{"formula": "ReSeTe", "sg": "R3m", "xc": "PBE+D3(BJ)", "enthalpy of formation [eV/atom]": 0.07}
{"formula": "orthorhombic HfNb7C2N6", "sg": "Pmm2", "case": "(100)-plane biaxial strain: -2.4%", "xc": "DFT-r2SCAN", "cell volume per atom [A^3/atom]": 10.6}
{"formula": "Cd2FeClBr5", "sg": "P3m1", "xc": "DFT (LDA)", "density of states N(E) averaged over approximately E_F ± 0.2 eV [states/eV per atom]": 0.616, "spin polarization P close to the Fermi level [%]": -100, "highest spin moment of any atom [μ_B]": 3.354}
{"formula": "MnFeAu2", "sg": "Pmmm", "xc": "PET-OMat-S (machine-learned potential)", "remark": "doubtful: it relaxed to a cell whose proportions differ from the given one's by over 8%", "bulk modulus B [GPa]": 123}
{"formula": "hexagonal HfV4C3", "sg": "P63/mmc", "case": "pressurized to 5 GPa", "xc": "DFT-r2SCAN", "cell volume per atom [A^3/atom]": 10.9}
{"formula": "hexagonal HfN", "sg": "P63/mmc", "case": "uniaxially strained by +1.2% along [0001]", "xc": "DFT-PBEsol", "remark": "doubtful", "mean Fermi speed [10⁵ m/s]": 5.134}
{"formula": "orthorhombic Ga2AsCl", "sg": "Pmn21", "xc": "PET-MAD-S 1.6 (machine-learned potential)", "cell volume per atom [A^3/atom]": 26.7}
{"formula": "tetragonal BiCoS3", "sg": "P4mm", "case": "uniaxially strained by -2% along [001]", "xc": "DFT-PBEsol", "density of states N(E) averaged over approximately E_F ± 0.2 eV [states/eV per atom]": 0.828, "uniaxial stress (tension positive) [GPa]": -0.259}
{"formula": "tetragonal VO2", "sg": "I4/m", "case": "pressurized to 5 GPa", "experiment": "VO2 (monoclinic) at ambient pressure: band gap = 0.7 eV (semiconducting phase below 67 C)", "xc": "DFT-PBEsol", "calculated bandgap [eV]": 0.00}
{"formula": "orthorhombic ordered Hf0.25Ti0.75Si2", "sg": "C222", "case": "(001)-plane biaxial strain: -3.6%", "xc": "TPSS", "density of states N(E) averaged over approximately E_F ± 0.4 eV [states/eV per atom]": 0.331}
{"formula": "orthorhombic LaYCuO4", "sg": "Aem2", "case": "(010)-plane biaxial strain: -1.2%", "xc": "DFT-PBE", "cell volume per atom [A^3/atom]": 13.1}
{"formula": "matlockite-type BaFCl", "sg": "P4/nmm", "case": "(001)-plane biaxial strain: +0.8%", "xc": "PET-OMat-S (machine-learned potential)", "strain-induced change in total energy [meV per atom]": 0.534, "mean in-plane stress σ_∥ (positive = tensile) [GPa]": 0.426}
{"formula": "hexagonal InS", "sg": "P63/mmc", "case": "initial space group P63/mmc", "experiment": "InS (Pnnm): formation enthalpy = -138.1 kJ/mol (298.15 K)", "xc": "PBE+D3(BJ)", "enthalpy of formation [eV/atom]": -0.61}
{"formula": "orthorhombic NaThCuS3", "sg": "Cmcm", "xc": "DFT-PBEsol", "remark": "without LO-TO splitting", "maximum zone-center phonon frequency (no LO-TO splitting) [cm^-1]": 318}
{"formula": "trigonal ordered Cd0.5Zn0.5S", "sg": "P3m1", "case": "(0001)-plane biaxial strain: -1.2%", "xc": "PET-OMat-S+D3(BJ) (machine-learned potential)", "strain-induced change in total energy [meV per atom]": 2.206, "mean in-plane stress σ_∥ (positive = tensile) [GPa]": -1.369}
{"formula": "trigonal CaCr2Si2O8", "sg": "P-3c1", "xc": "DFT-r2SCAN", "highest spin moment of any atom [μ_B]": 2.800}
{"formula": "MoPtSe4", "sg": "C2/m", "xc": "GFN1-xTB (tight binding)", "remark": "doubtful: it relaxed to a cell whose proportions differ from the given one's by over 8%; without LO-TO splitting", "maximum zone-center phonon frequency (no LO-TO splitting) [cm^-1]": 207}
{"formula": "monoclinic GePtS2Se2", "sg": "P2/m", "xc": "rVV10", "enthalpy of formation [eV/atom]": -0.36}
{"formula": "tetragonal TlAlH4", "sg": "I4/mcm", "xc": "DFT-PBEsol", "enthalpy of formation [eV/atom]": 0.05}
{"formula": "monoclinic Pb6SeTe5", "sg": "C2/m", "case": "(100)-plane biaxial strain: +1.2%", "xc": "DFT-PBEsol", "remark": "doubtful", "directionally averaged hole effective mass (harmonic mean) [m₀]": 0.133}
{"formula": "orthorhombic FeNiB2", "sg": "Pmn21", "xc": "DFT-PBEsol", "remark": "doubtful", "density of states N(E) averaged over approximately E_F ± 0.2 eV [states/eV per atom]": 0.369}
{"formula": "cubic CaTe", "sg": "Fm-3m", "case": "at the lattice parameters of SrTe", "xc": "MS2", "calculated minimum direct energy gap [eV]": 3.093}
{"formula": "monoclinic ordered InTe0.5Se0.5", "sg": "Cm", "xc": "PBE+D3(BJ)", "cell volume per atom [A^3/atom]": 32.1}
{"formula": "orthorhombic ordered CsCl0.75Br0.25", "sg": "Pmmm", "xc": "WC", "calculated bandgap [eV]": 4.74}
{"formula": "VMoAs2", "sg": "P-6m2", "xc": "MACE-MPA-0 (machine-learned potential)", "C44 [GPa]": 40.40}
{"formula": "trigonal ordered Mg0.5Zn0.5O", "sg": "P3m1", "case": "uniaxial strain ∥ [0001]: +1.6%, transverse dimensions constant", "xc": "DFT-PBE", "average electron effective mass [m₀]": 0.25}
{"formula": "8H-ZnS", "case": "uniaxially strained by +0.75% along [0001]", "xc": "DFT-PBE", "strain-induced change in total energy [meV per atom]": 0.325, "uniaxial stress (tension positive) [GPa]": 0.860}
{"formula": "rhombohedral InSbSe2Te", "sg": "R3m", "xc": "DFT (LDA)", "G_H [GPa]": 15.58, "polycrystalline Young's modulus (Hill) [GPa]": 41.71, "C11 [GPa]": 87.91, "C12 [GPa]": 39.55, "C13 [GPa]": 29.52}
{"formula": "orthorhombic Ni2InSb", "sg": "Pmn21", "case": "uniaxially strained by -3% along [010]", "xc": "DFT-PBEsol", "cell volume per atom [A^3/atom]": 16.2}
{"formula": "HfB2", "sg": "P6/mmm", "case": "on the lattice of AlB2", "xc": "DFT-PBEsol", "remark": "without LO-TO splitting", "maximum zone-center phonon frequency (no LO-TO splitting) [cm^-1]": 974}
{"formula": "rhombohedral ordered Ga0.4Al0.6As0.8Sb0.2", "sg": "R3m", "xc": "SevenNet-0 (machine-learned potential)", "cell volume per atom [A^3/atom]": 24.7}
{"formula": "orthorhombic CsGaOSe", "sg": "Pmm2", "case": "pressurized to 1 GPa", "xc": "DFT-PBEsol", "distance from O to its farthest first-shell neighbor [angstrom]": 1.948, "relative volume variation [%]": -2.290}